Computed values

formula & system & functional & remark & log10(k/s⁻¹) from the adsorbed state at 100 °C & log10(k/s⁻¹) from the adsorbed state at 200 °C & log10(k/s⁻¹) from the adsorbed state at 300 °C & log10(k/s⁻¹) from the adsorbed state at 400 °C \\
\hline
α-cristobalite SiO2(101) with 4.9 single silanols per nm² & reaction Sn-O-H* + LaCp3 → Sn-O-La(C5H5)2* + CpH (next cycle's ligand exchange; following O-H* + SnCl4 → O-SnCl3* + HCl and then O-SnCl3* + H2O → O-SnCl2(OH)* + HCl and then O-SnCl2(OH)* + H2O → O-SnCl(OH)2* + HCl and then O-SnCl(OH)2* + H2O → O-Sn(OH)3* + HCl; the grafted Sn is bonded to one O and one OH of the surface), 1.63 nm² cell & transition-state theory on HSE06-D3(BJ)//r2SCAN+rVV10 & r2SCAN+rVV10 missed its lab check on barriers; the products lie above the transition state; the starting surface has a lower form & 2.2 & 4.4 & 5.8 & 6.8 \\